| formula | symmetry | functional | remark | enthalpy of mixing ΔH_mix from the P-4m2 end members SnSiGe2 and SnSiC2 [meV per atom] |
|---|---|---|---|---|
| SnSiGeC | Pmm2 | PBE | doubtful: the cell and its end members may not have kept one structure | 211.8 |